DFT results

- GeHf$_{2}$Te$_{3}$ in P$\bar{3}$m1, trigonal: DFT (r2SCAN) heat of formation -0.2 eV atom⁻¹
- YScN2 in Pmmn, +1.5% biaxial strain in the (001) plane, other dimensions held: hybrid DFT (HSE06) calculated min. direct gap 1.016 eV
- CsLiMgS$_{2}$ in C2/m, monoclinic: MACE-MPA-0 (machine-learned potential) (remark: without LO-TO splitting) top zone-centre optical mode 386 1/cm
- GaAl$_{3}$As$_{2}$PSb in Pm, monoclinic: GFN1-xTB (tight binding) volume per atom 23 A^3/atom
- MgCd$_{3}$Zn$_{2}$S$_{6}$ in P3m1, trigonal: DFT (r2SCAN) heat of formation -1.0 eV atom⁻¹
- NbMoSi in Ima2, orthorhombic: DFT (r2SCAN) volume per atom 15 A^3/atom
- GaAl$_{3}$Sb$_{3}$As in Pmm2, orthorhombic: hybrid DFT (HSE06) heat of formation -0.3 eV atom⁻¹
- RuRhInSn in F$\bar{4}$3m, cubic: hybrid DFT (HSE06) (remark: without LO-TO splitting) top zone-centre optical mode 179 1/cm
- AlBN$_{2}$ in Pmc2$_{1}$, orthorhombic: RS-DDH calculated band gap 5.9 eV
- HfTiS$_{2}$Se$_{2}$ in C2/m, monoclinic: vdW-DF-cx (remark: doubtful: it includes the strain energy of another functional's geometry) heat of formation -1.4 eV atom⁻¹
- Li$_{3}$CoO$_{4}$ in Cmmm, orthorhombic: hybrid DFT (HSE06) (remark: not the ground state) calculated band gap 1.3 eV
- PdAuCu$_{2}$ in R3m, rhombohedral: HISS volume per atom 14 A^3/atom
- NbRuBi in F$\bar{4}$3m, cubic: DFT (PBEsol) hole conductivity effective mass (directional harmonic mean) 0.649 mₑ, VRH shear modulus G 52.67 GPa, isotropic Young's modulus in the Voigt–Reuss–Hill (VRH) scheme 143.0 GPa, c$_{11}$ 253.1 GPa, c$_{12}$ 124.0 GPa
- Mg5STe4 in R3m: DFT (r2SCAN) electron effective mass m* 0.28 mₑ
- CdAg$_{2}$I$_{4}$ in I$\bar{4}$2m, tetragonal: DFT (r2SCAN) volume per atom 38 A^3/atom
- ScNb$_{2}$B$_{6}$ in P6/mmm, hexagonal: DFT (PBEsol) min. optical phonon freq. at Γ (imag. as negative) 239.2 1/cm, basal-plane resistivity due to electron-phonon scattering at 300 K 6.640 μΩ-cm, c-axis resistivity due to electron-phonon scattering at 300 K 7.570 μΩ-cm, electron-phonon coupling constant λ 0.289, electron mean free path (EMFP) at 300 K 16.41 nm